Computed values

eta-Mn3N2 (I4/mmm, tetragonal) (AFM, alternating (110) planes) was studied in DFT (PBEsol), where its mean atomic volume equals 9.4 Å^3/atom. Within DFT (PBEsol), rhombohedral RuCoSi4 (R-3m, rhombohedral) (under 20 GPa) is found to have a computed band gap E_g of 0.00 eV. tetragonal LaMgBi2 (I4/mmm, tetragonal) was studied in HISS, where its mean atomic volume equals 30.2 Å^3/atom. Within HSE06 hybrid DFT, Y3AsOS2 (C2/m) is found to have a computed direct gap E_g,dir of 0.328 eV. rhombohedral Sc8ZrP6 (R-3, rhombohedral) (under 1.5 GPa) was studied in HSE06 hybrid DFT, where its mean atomic volume equals 20.1 Å^3/atom. Ti5Se4 (I4/m) (at 2.5 GPa) was studied in r2SCAN meta-GGA, where its DOS near E_F (about ±0.2 eV) equals 0.686 states/eV per atom. Within SevenNet-l3i5 (machine-learned potential), Ru5Mo3 (P4/mmm) (on the lattice of W5Mo3) is found to have an arithmetic mean of the Voigt and Reuss shear moduli of 37.72 GPa, an E_VRH of 105.1 GPa, a single-crystal elastic constant C11 of 200.9 GPa, a single-crystal elastic constant C12 of 158.7 GPa, a single-crystal elastic constant C13 of 150.0 GPa and a single-crystal elastic constant C33 of 174.5 GPa. Experimentally, unstrained SiC (3C, F-43m) has a smallest direct gap of 6.0 eV (298 K). Within DFT-LDA, 51R-SiC (+3.6% [0001] uniaxial strain) is found to have a computed direct gap E_g,dir of 3.013 eV.